DFT results

Formula & Space group & System & Functional & Result \\
\hline
LaGdO2Te & P3m1 & - & MACE-MPA-0 (machine-learned potential) & softest optical mode frequency at q = 0 (negative if unstable) 90.86 1/cm \\
Pt6GaPb & P4/mmm & +1.5% biaxial strain in the (100) plane, other dimensions held & r²SCAN & mean nearest-neighbour (NN) spacing 2.774 Å; shortest Pb nearest-neighbour distance 2.855 Å; maximum distance from Pb to its first-shell neighbors 2.981 Å \\